DFT results

Within PBE0, Mg₆SeTe₅ (R3, #146) is found to have a volume of 32 Å³ per atom.

Mg3HgSSe3 (Amm2) was studied in hybrid DFT (HSE06), where its volume equals 26 Å³ per atom.

NiHfN2 (I41/amd) was studied in DFT (r2SCAN) (remark: not the ground state; doubtful), where its volume equals 10 Å³ per atom.

Within DFT (r2SCAN), InGa₃P₂Sb₂ (P4̄m2, #115) is found to have a volume of 26 Å³ per atom.

SbAsN₆ (R3, #146) (+1.5% [112̄0] uniaxial strain) was studied in DFT (r2SCAN), where its volume equals 12 Å³ per atom.

AlGa₂B₂P₅ (R3m, #160) (P = 1.5 GPa) was studied in DFT (r2SCAN), where its volume equals 17 Å³ per atom.

Within DFT (PBEsol), Cu₃Sc₂InO₆ (C2/m, #12) (remark: doubtful: it relaxed to a cell whose proportions differ from the given one's by over 8%) is found to have a volume of 13 Å³ per atom.

ZrTaSnS6 (P3m1) (at 1 GPa) was studied in r²SCAN+D3(BJ), where its volume equals 21 Å³ per atom.